Within PBEsol+DMFT, NiIn$_{2}$GeO$_{6}$ (R3) is found to have a largest lasting moment of a d shell in the paramagnet of 1.881 μB and a largest instantaneous moment of a d shell of 1.914 μB.
Pt-site Co in Pt$_{2}$B (P6$_{3}$/mmc) (1 of 16 replaced) was studied in PBEsol+DMFT, where its largest lasting moment of a d shell in the paramagnet equals 1.447 μB and its largest instantaneous moment of a d shell equals 1.819 μB.
Within PBEsol+DMFT, the (001) Ni$_{5}$Cu$_{4}$ surface (I4/mmm) (3.5 Å thick) is found to have a largest lasting moment of a d shell in the paramagnet of 0.546 μB, a largest instantaneous moment of a d shell of 1.015 μB and a mass enhancement of the quasiparticles of 3.800.
V substituting for Sn in a sheet of TiSn2S6 (25% V) was studied in PBEsol+DMFT, where its largest lasting moment of a d shell in the paramagnet equals 1.117 μB and its largest instantaneous moment of a d shell equals 1.953 μB.